DFT results

compound  case  functional  remark  reaction barrier referenced to the separately adsorbed reactants [eV]
the reaction Rh(hfac)* + O* → Rh(CF3C(O)CC(CF3)O)* + OH* on Rh(211)  hfac: hexafluoroacetylacetonate  rev-vdW-DF2  this method missed its lab check  1.99
step in which adsorbed CH$_2$NCHC(CH$_2$)O and adsorbed O react to give adsorbed CH$_2$C(O)CHNCH and adsorbed OH on Cu(111)  -  r2SCAN+rVV10//rev-vdW-DF2  the same calculation in rev-vdW-DF2 missed its lab check  1.09
surface reaction MoBr$_4$_ads + H_ads → MoBr$_3$_ads + HBr_ads on Si-terminated Mo$_3$Si(110)  -  optB88-vdW//rev-vdW-DF2  the same calculation in rev-vdW-DF2 missed its lab check; probably too high; only an estimate, as no saddle converged  1.16
the reaction CH3C* + O* → CH2C* + OH* on Mo(111)  -  r2SCAN+rVV10//rev-vdW-DF2  the same calculation in rev-vdW-DF2 missed its lab check  0.97
β-Mo$_2$N(001) surface reaction NH$_3$(ad) + F(ad) → NH$_2$(ad) + HF(ad) (Mo/N termination)  -  r2SCAN+rVV10//rev-vdW-DF2  the same calculation in rev-vdW-DF2 missed its lab check; the program warned about an electronic state; a lower minimum lies just before the saddle  1.29
reaction Ir(MeCp)(chd)* + O* → Ir(MeCp)* + cyclo[CH(O)CHCH2CH2CHCH]* on Ir(211)  chd: 1,3-cyclohexadiene  optB88-vdW//rev-vdW-DF2  the same calculation in rev-vdW-DF2 missed its lab check; a much lower path may exist; only an estimate, as no saddle converged  2.72
the reaction cyclo[C(C(C)(CH3))CCC(CH)CHCH]* + O* → cyclo[C(C(C)(CH3))CCC(C)CHCH]* + OH* on Ru(0001)  -  rev-vdW-DF2  this method missed its lab check  1.74
hexagonal MoSi$_2$(10$\bar{1}$1) surface reaction NH$_3$(ad) + Br(ad) → NH$_2$(ad) + HBr(ad) (Si termination)  -  RPBE//rev-vdW-DF2  the surface itself rearranges  1.39
elementary step H$_2$* + Br* → HBr* + H* on Al$_3$Sc(111) with mixed Al/Sc termination  -  rev-vdW-DF2  this method missed its lab check  1.40
the reaction H2O* + I* → HI* + OH* on Si-terminated PtSi(011) (axes b < a < c)  -  optB88-vdW//rev-vdW-DF2  the same calculation in rev-vdW-DF2 missed its lab check  0.38
Langmuir–Hinshelwood step Al(CH₃CH(CH₂)CH₃)3* + TiI₄* → Al(CH₃CH(CH₂)CH₃)3I* + TiI₃* on the Al-terminated Al₃Ti(110) slab  -  r2SCAN+rVV10//rev-vdW-DF2  the same calculation in rev-vdW-DF2 missed its lab check; may include the slab's own magnetism  0.29
the reaction AlH(CH3)2* + IrCl(CO)3* → AlH(CH3)2Cl* + Ir(CO)3* on Al/Ir-terminated IrAl(110)  -  optB88-vdW//rev-vdW-DF2  the same calculation in rev-vdW-DF2 missed its lab check; a bond is so stretched that an adsorbate may be little more than its pieces; the barrier may be far too high, as the path may not begin at the reactant's lowest pose; only an estimate, as no saddle converged  0.78
reaction Ti(N(CH3)2)4* + H* → Ti(N(CH3)2)3* + HN(CH3)2* on Si-terminated C54-TiSi2(111)  -  optB88-vdW//rev-vdW-DF2  the same calculation in rev-vdW-DF2 missed its lab check; a lower path, on which other bonds change too, may exist; the barrier may be far too high, as the path may not begin at the reactant's lowest pose; only an estimate, as no saddle converged  1.26
Langmuir–Hinshelwood step SiI* + H* → HI* + Si* on Si-terminated tetragonal WSi$_2$(112)  -  optB88-vdW//rev-vdW-DF2  the same calculation in rev-vdW-DF2 missed its lab check; only an estimate, as no saddle converged  1.45
surface reaction HCl* + O* → OH* + Cl* on the Si-terminated TaSi$_2$(10$\bar{1}$2) surface  -  r2SCAN+rVV10//rev-vdW-DF2  the same calculation in rev-vdW-DF2 missed its lab check; the surface itself rearranges  0.26
the reaction Al(CH3)3* + RhCl3* → Al(CH3)3Cl* + RhCl2* on Al/Rh-terminated RhAl(110)  -  rev-vdW-DF2  this method missed its lab check; close to its periodic image, so may depend on the cell's size; further bonds break past the saddle  0.25
the reaction TaF* + H* → Ta* + HF* on Al-terminated Al3Ta(110)  -  RPBE//rev-vdW-DF2  the saddle is only one stage's, and another may be higher; DFT didn't follow the whole path  2.01
step in which adsorbed CH$_2$ and adsorbed O react to give adsorbed CH and adsorbed OH on Co(0001)  -  r2SCAN+rVV10//rev-vdW-DF2  the same calculation in rev-vdW-DF2 missed its lab check  1.06
surface reaction N$_2$H$_4$(ads) + Br(ads) → NH$_2$NH(ads) + HBr(ads) on N-terminated ε-TaN(10$\bar{1}$1)  -  rev-vdW-DF2  this method missed its lab check  1.92
reaction Ni(tmeda)(C2H5)Cl* + H* → Ni(tmeda)Cl* + C2H6* on Al/Ni-terminated NiAl(110)  tmeda: tetramethylethylenediamine  rev-vdW-DF2  this method missed its lab check; further bonds break past the saddle  0.83
surface reaction HfCl$_4$(ads) + H(ads) → HfCl$_3$(ads) + HCl(ads) on Hf/N-terminated HfN(100)  -  RPBE//rev-vdW-DF2  the program warned about an electronic state; freeing the products takes more than this barrier; probably too high; only an estimate, as no saddle converged; a reactant or product has no intact minimum  2.91